Calculated properties

r2SCAN+rVV10 run on rhombohedral silver copper palladium chloride (AgCu₂PdCl₆) in R3̄ finished: shortest Cu–Cl distance = 2.20 Å, shortest Pd–Cl distance = 2.46 Å, shortest Ag–Cl distance = 2.66 Å
r2SCAN+rVV10 run on monoclinic C₁₄H₇N₃O₆ in P2/c finished: average Bader charge of C = 0.29 e, average Bader charge of H = 0.12 e, average Bader charge of O = -0.72 e, average Bader charge of N = -0.17 e
DFT (r2SCAN) run on orthorhombic BaSrAuGa intermetallic in Amm2 finished: density of states at the Fermi level with spin-orbit coupling = 0.78 per eV per atom
r2SCAN + SOC run on monoclinic Fe₂Hf₂Ge₂C in C2/m finished: magnetocrystalline anisotropy constant = 1.16 MJ/m³, MCA energy = 0.37 meV per magnetic atom